First-principles data

| compound | space group | system | theory | remark | result |
|---|---|---|---|---|---|
| Langmuir–Hinshelwood step BH₃* + I* → BH₂* + HI* on the (321) surface of Mo precovered with 6.3 I per nm² | - | 1.11 nm² surface supercell | optB88-vdW//rev-vdW-DF2 | the same calculation in rev-vdW-DF2 missed its lab check on clean surfaces' barriers; an adsorbed state may be short-lived; the barrier may be too high, as the path starts above the reactants' lowest state; the layer rearranges into a higher form than its reference, and a lower one may exist | reverse barrier height, Eb,rev, from products at infinite separation on the surface 0.93 eV |
| zinc-blende CdTe | F-43m | Au on Cd's site, net spin 1 μB at charge 0 and 0 μB at charge -1 | r²SCAN + one-dimensional multiphonon theory with HSE06 coupling | from an extrapolated curve; such values missed their lab check badly, and real capture can be far faster | direct multiphonon hole capture cross-section at 300 K, charge state -1 2.1e-14 cm² |